Computed values

When KCuThSe₃ (space group #63) is calculated with r2SCAN+rVV10, the energy to give off solid Se is 1.14 eV per Se atom and the mass that the first step gives off as Se is 6.9 %.
We ran PBE on PaB₄ (space group #127) and found that its energy of formation is -0.63 eV per atom.
We ran r²SCAN on RbTa(BO₃)₂ (space group #166) and found that its calculated least direct gap is 3.44 eV.
We ran r2SCANh on SrAlPbH (space group #166) and found that its calculated least direct gap is 1.24 eV, its density is 5.45 g/cm³ and its energy above competing phases is 52 meV/atom.
When Fe₂VO₅ (space group #36) is calculated with r2SCAN+U, the density is 4.48 g/cm³ and the energy above competing phases is 44 meV/atom.
When CeMgF₆ (space group #84) is calculated with r²SCAN, the volume is 12.4 Å³ per atom.
We ran PBEsol, harmonic on KNa₂Be₃Sb₃ (space group #189) (element: Na) and found that its root-mean-square displacement of Na along one axis at 298 K by PBEsol is 0.182 Å.
We ran r²SCAN on TlPdF6 (space group P42/m) and found that its net moment is 0.00 μB per atom.
We ran HSE06 on SrSiF₆ (space group #148) and found that its calculated band gap is 10.10 eV.
When PSBr₃ (space group #62) is calculated with HSE06, the calculated band gap is 3.18 eV.
We ran r²SCAN on Mn₂Cu₅Zn (space group #123) and found that its largest atomic moment is 3.84 μB, its magnetisation is 0.93 T, its size of the spin polarisation at Fermi level is 30 % and its lead of parallel spins over the best other order is 16 meV per magnetic atom.
We ran r²SCAN on NaGeH₃ (space group #160) and found that its density is 1.93 g/cm³, its energy above competing phases is 109 meV/atom and its cohesive energy is 2.40 eV/atom.
When K₄IrO₅ (space group #79) is calculated with r²SCAN, the energy of formation is -1.34 eV per atom.
We ran r2SCAN+U on Ba₂Fe₂O₅ (space group #139) and found that its energy of formation is -2.28 eV per atom.
In experiments on NiMoO4 (C2/m), the formation enthalpy is -251.3 kcal/mol (298 K). We ran r2SCAN+U on NiMoO₄ (space group #109) and found that its energy of formation is -1.66 eV per atom.
We ran the learned potential PET-MAD, at its own relaxed structure and not DFT's on K₃HgZn₂Sb₂ (space group #166) and found that its volume in a learned potential, at its own relaxed structure is 34.03 Å³ per atom, its formation energy in a learned potential, at its own relaxed structures is -0.435 eV per atom and its energy above rivals in a learned potential, at its own relaxed structures is 57 meV per atom.